Simulation summary

With hybrid DFT (HSE06), we obtain for PuBr3-type neptunium tribromide a theoretical lowest direct bandgap of 3.06 eV.
With hybrid DFT (HSE06), we obtain for RbLi2Mg2F7 (I4/mmm) a theoretical lowest direct bandgap of 10.04 eV and a theoretical electronic band gap Eg with SOC included of 9.72 eV.